DFT results

glassy InGaZnO$_{4}$, O atom (bonded to 1 In, 2 Ga and 1 Zn; 3.66 Å from the defect) at interstitial H (charge -1; as a hydroxyl; nearest metals Ga at 2.2 Å, Zn at 2.3 Å, Ga at 2.7 Å, Ga at 2.7 Å and In at 3.0 Å)
functional: LAK on r²SCAN geometries
remark: such values missed their lab check; a learned potential made the glass; metals trap two of the electrons, and in HSE06 such forms are almost never as stable as charge +1
nuclear quadrupole coupling constant C_Q of ¹⁷O: 2.66 MHz

amorphous In-Ga-Zn oxide (In:Ga:Zn = 5:1:6), O atom (neighbours Zn at 1.91 Å (which has 4 O), Zn at 1.98 Å (4 O), In at 2.10 Å (4 O); 1.74 Å from the defect) at an O vacancy (charge +2; the missing O was bonded to 2 In and 2 Zn; nearest metals In at 2.2 Å, Zn at 2.2 Å, Zn at 2.2 Å, In at 2.3 Å and Zn at 3.6 Å)
functional: HSE06 on r²SCAN geometries
remark: such values missed their lab check; a learned potential made the glass; includes a lasting rearrangement of the glass
nuclear quadrupole coupling constant C_Q of ¹⁷O: 5.20 MHz
EFG asymmetry parameter η: 0.55

amorphous In-Ga-Zn oxide (In:Ga:Zn = 2:1:2), O atom (bonded to 1 In and 2 Ga; to 2 In and 2 Ga without the defect; 3.04 Å from the defect) at an O vacancy (charge 0; the missing O was bonded to 1 In, 1 Ga and 2 Zn; nearest metals Zn at 1.6 Å, Ga at 1.8 Å, Zn at 1.8 Å, In at 2.9 Å and Zn at 3.4 Å)
functional: LAK on r²SCAN geometries
remark: such values missed their lab check; a learned potential made the glass
nuclear quadrupole coupling constant C_Q of ¹⁷O: 4.33 MHz

amorphous In-Ga-Zn-O (In:Ga:Zn = 1:1:2), O atom (bonded to 1 Ga and 3 Zn; 2.60 Å from the defect) at interstitial H (charge +1; as a hydroxyl; nearest metals Ga at 2.3 Å, Zn at 2.4 Å, Zn at 2.5 Å, Zn at 2.6 Å and In at 3.1 Å)
functional: DFT (r2SCAN)
remark: such values missed their lab check; a learned potential made the glass
nuclear quadrupole coupling constant C_Q of ¹⁷O: -1.00 MHz
EFG asymmetry parameter η: 0.39

amorphous In2O3, O atom (bonded to 3 In; 3.08 Å from the defect) at an O vacancy holding one H (charge -1; as H on metal; the missing O was bonded to 3 In; nearest metals In at 1.4 Å, In at 1.9 Å, In at 2.3 Å, In at 3.1 Å and In at 3.8 Å)
functional: LAK on r²SCAN geometries
remark: such values missed their lab check; a learned potential made the glass; metals trap two of the electrons, and in HSE06 such forms are almost never as stable as charge +1
nuclear quadrupole coupling constant C_Q of ¹⁷O: 3.38 MHz

amorphous In-Ga-Zn-O (In:Ga:Zn = 2:1:1), O atom (bonded to 2 In and 2 Zn; 3.41 Å from the defect) at interstitial H (charge -1; as H on metal; nearest metals In at 1.8 Å, In at 2.3 Å, Zn at 2.4 Å, Zn at 3.0 Å and Zn at 3.1 Å)
functional: HSE06 on r²SCAN geometries
remark: such values missed their lab check; a learned potential made the glass; usually not the lowest form at this charge
nuclear quadrupole coupling constant C_Q of ¹⁷O: -2.83 MHz

a-InZnO (In:Zn = 1:3), O atom (bonded to 1 In and 3 Zn at 1.94 to 2.24 Å), defect-free, quenched sample 3
functional: r²SCAN with semicore states
remark: such values missed their lab check; a learned potential made the glass
nuclear quadrupole coupling constant C_Q of ¹⁷O: -1.67 MHz

a-InGaO (In:Ga = 1:5), O atom (bonded to 3 Ga; 2.48 Å from the defect) at interstitial H (charge -1; as H on metal; nearest metals Ga at 1.6 Å, Ga at 2.0 Å, Ga at 2.4 Å, In at 3.1 Å and Ga at 3.2 Å)
functional: DFT (r2SCAN)
remark: such values missed their lab check; a learned potential made the glass; usually not the lowest form at this charge; the sign means little, as η is near 1
nuclear quadrupole coupling constant C_Q of ¹⁷O: 3.66 MHz
EFG asymmetry parameter η: 0.94

a-InZnO (In:Zn = 2:1), O atom (bonded to 2 In and 1 Zn; 2.68 Å from the defect) at an O vacancy holding one H (charge +1; as H on metal; the missing O was bonded to 3 In and 1 Zn; nearest metals Zn at 2.2 Å, In at 2.2 Å, In at 2.3 Å, In at 2.3 Å and Zn at 3.4 Å)
functional: DFT (r2SCAN)
remark: such values missed their lab check; a learned potential made the glass
nuclear quadrupole coupling constant C_Q of ¹⁷O: 4.09 MHz
EFG asymmetry parameter η: 0.46

amorphous In-Ga-Zn-O (In:Ga:Zn = 1:3:2), O atom (bonded to 2 Ga and 1 Zn at 1.84 to 2.01 Å) (the lower in coupling of 2 such), defect-free, quenched sample 2
functional: HSE06 on r²SCAN geometries
remark: such values missed their lab check; a learned potential made the glass
nuclear quadrupole coupling constant C_Q of ¹⁷O: 5.08 MHz

amorphous In-Ga oxide (In:Ga = 2:1), O atom (bonded to 2 In and 1 Ga at 1.84 to 2.18 Å), defect-free, quenched sample 2
functional: r²SCAN with semicore states
remark: such values missed their lab check; a learned potential made the glass
nuclear quadrupole coupling constant C_Q of ¹⁷O: 5.76 MHz

amorphous In-Ga-Zn-O (In:Ga:Zn = 2:3:1), O atom (bonded to 3 Ga and 1 Zn; 2.66 Å from the defect) at interstitial H (charge -1; as H on metal; nearest metals Zn at 1.6 Å, Ga at 2.6 Å, Ga at 2.7 Å, Ga at 3.1 Å and Ga at 3.1 Å)
functional: DFT (r2SCAN)
remark: such values missed their lab check; a learned potential made the glass; usually not the lowest form at this charge
nuclear quadrupole coupling constant C_Q of ¹⁷O: -3.27 MHz
EFG asymmetry parameter η: 0.82

amorphous In-Ga-Zn oxide (In:Ga:Zn = 2:2:1), O atom (bonded to 2 In, 1 Ga and 1 Zn; 3.22 Å from the defect) at interstitial H (charge -1; as a hydroxyl; nearest metals Ga at 2.4 Å, In at 2.4 Å, Zn at 2.5 Å, Zn at 2.7 Å and In at 3.1 Å)
functional: HSE06 on r²SCAN geometries
remark: such values missed their lab check; a learned potential made the glass; metals trap two of the electrons, and in HSE06 such forms are almost never as stable as charge +1; includes a lasting rearrangement of the glass
nuclear quadrupole coupling constant C_Q of ¹⁷O: 2.65 MHz

a-InZnO (In:Zn = 1:1), O atom (of a hydroxyl; neighbours In at 2.27 Å (which has 6 O), In at 2.31 Å (5 O), In at 2.41 Å (5 O); H at 0.979 Å; 0.98 Å from the defect) at interstitial H (charge -1; as a hydroxyl; nearest metals In at 2.6 Å, In at 2.7 Å, In at 2.7 Å, Zn at 2.9 Å and Zn at 3.1 Å)
functional: HSE06 on r²SCAN geometries
remark: such values missed their lab check; a learned potential made the glass; metals trap two of the electrons, and in HSE06 such forms are almost never as stable as charge +1; includes a lasting rearrangement of the glass
nuclear quadrupole coupling constant C_Q of ¹⁷O: -5.39 MHz
EFG asymmetry parameter η: 0.49

amorphous In-Zn oxide (In:Zn = 1:5), O atom (bonded to 1 In and 4 Zn; 2.95 Å from the defect) at interstitial H (charge -1; as a hydroxyl; nearest metals Zn at 2.3 Å, Zn at 2.3 Å, In at 2.5 Å, Zn at 2.6 Å and Zn at 2.6 Å)
functional: HSE06 on r²SCAN geometries
remark: such values missed their lab check; a learned potential made the glass; it may ionize in a larger cell; metals trap two of the electrons, and in HSE06 such forms are almost never as stable as charge +1; includes a lasting rearrangement of the glass; the sign means little, as η is near 1
nuclear quadrupole coupling constant C_Q of ¹⁷O: 1.60 MHz

amorphous In-Ga-Zn oxide (In:Ga:Zn = 1:4:1), O atom (bonded to 2 In and 2 Ga; 2.35 Å from the defect) at interstitial H (charge -1; as a hydroxyl; nearest metals Ga at 2.4 Å, Ga at 2.4 Å, Ga at 2.5 Å, In at 2.7 Å and In at 2.9 Å)
functional: LAK on r²SCAN geometries
remark: such values missed their lab check; a learned potential made the glass; metals trap two of the electrons, and in HSE06 such forms are almost never as stable as charge +1; includes a lasting rearrangement of the glass
nuclear quadrupole coupling constant C_Q of ¹⁷O: 1.65 MHz

amorphous In-Ga-Zn-O (In:Ga:Zn = 4:2:3), O atom (bonded to 1 In and 2 Ga at 1.85 to 2.21 Å), defect-free, quenched sample 2
functional: r²SCAN with semicore states
remark: such values missed their lab check; a learned potential made the glass
nuclear quadrupole coupling constant C_Q of ¹⁷O: 4.74 MHz

a-InZnO (In:Zn = 5:1), O atom (bonded to 4 In at 2.09 to 2.39 Å), defect-free, quenched sample 2
functional: r²SCAN with semicore states
remark: such values missed their lab check; a learned potential made the glass
nuclear quadrupole coupling constant C_Q of ¹⁷O: -1.03 MHz

a-InGaO (In:Ga = 1:1), O atom (bonded to 3 In and 1 Ga; 2.94 Å from the defect) at an O vacancy holding one H (charge -1; as H on metal; the missing O was bonded to 1 In and 2 Ga; nearest metals Ga at 1.9 Å, Ga at 2.0 Å, In at 2.2 Å, In at 3.1 Å and Ga at 3.2 Å)
functional: HSE06 on r²SCAN geometries
remark: such values missed their lab check; a learned potential made the glass; it may ionize in a larger cell; metals trap two of the electrons, and in HSE06 such forms are almost never as stable as charge +1
nuclear quadrupole coupling constant C_Q of ¹⁷O: 2.29 MHz

amorphous In-Ga-Zn-O (In:Ga:Zn = 1:3:6), O atom (bonded to 1 In and 3 Zn; 2.82 Å from the defect) at an O vacancy holding one H (charge -1; as H on metal; the missing O was bonded to 2 Ga and 1 Zn; nearest metals Ga at 1.8 Å, Zn at 2.0 Å, Ga at 2.4 Å, Zn at 2.5 Å and Zn at 3.1 Å)
functional: DFT (r2SCAN)
remark: such values missed their lab check; a learned potential made the glass; it may ionize in a larger cell; metals trap two of the electrons, and in HSE06 such forms are almost never as stable as charge +1
nuclear quadrupole coupling constant C_Q of ¹⁷O: 2.06 MHz
EFG asymmetry parameter η: 0.13

amorphous In-Ga-Zn-O (In:Ga:Zn = 5:1:3), O atom (bonded to 3 In and 1 Zn; 2.91 Å from the defect) at interstitial H (charge +1; as a hydroxyl; nearest metals In at 2.5 Å, In at 2.5 Å, In at 3.0 Å, In at 3.0 Å and In at 3.0 Å)
functional: LAK on r²SCAN geometries
remark: such values missed their lab check; a learned potential made the glass
nuclear quadrupole coupling constant C_Q of ¹⁷O: 2.43 MHz

amorphous In-Ga-Zn-O (In:Ga:Zn = 1:2:1), O atom (bonded to 1 In, 1 Ga and 1 Zn; 3.82 Å from the defect) at interstitial H (charge +1; as a hydroxyl; nearest metals Zn at 2.4 Å, Zn at 2.5 Å, Zn at 2.7 Å, Ga at 3.1 Å and Ga at 3.1 Å)
functional: HSE06 on r²SCAN geometries
remark: such values missed their lab check; a learned potential made the glass
nuclear quadrupole coupling constant C_Q of ¹⁷O: 4.82 MHz

a-InZnO (In:Zn = 1:2), O atom (bonded to 4 Zn at 1.91 to 2.20 Å), defect-free, quenched sample 1
functional: DFT (r2SCAN)
remark: such values missed their lab check; a learned potential made the glass
nuclear quadrupole coupling constant C_Q of ¹⁷O: 2.57 MHz
EFG asymmetry parameter η: 0.10

amorphous In-Ga-Zn-O (In:Ga:Zn = 3:1:2), O atom (bonded to 2 In and 1 Zn at 1.99 to 2.07 Å), defect-free, quenched sample 6
functional: DFT (r2SCAN)
remark: such values missed their lab check; a learned potential made the glass
nuclear quadrupole coupling constant C_Q of ¹⁷O: -4.46 MHz
EFG asymmetry parameter η: 0.82

a-GaZnO (Ga:Zn = 5:1), O atom (bonded to 2 Ga and 1 Zn; 3.01 Å from the defect) at an O vacancy (charge 0; the missing O was bonded to 3 Ga; nearest metals Ga at 1.4 Å, Ga at 1.5 Å, Ga at 2.1 Å, Ga at 3.2 Å and Ga at 3.3 Å)
functional: DFT (r2SCAN)
remark: such values missed their lab check; a learned potential made the glass
nuclear quadrupole coupling constant C_Q of ¹⁷O: 5.40 MHz
EFG asymmetry parameter η: 0.28

glassy Ga$_{2}$O$_{3}$, O atom (bonded to 3 Ga; 3.01 Å from the defect) at an O vacancy holding one H (charge +1; as H on metal; the missing O was bonded to 3 Ga; nearest metals Ga at 1.7 Å, Ga at 1.9 Å, Ga at 2.5 Å, Ga at 3.1 Å and Ga at 3.5 Å)
functional: HSE06 on r²SCAN geometries
remark: such values missed their lab check; a learned potential made the glass
nuclear quadrupole coupling constant C_Q of ¹⁷O: 5.69 MHz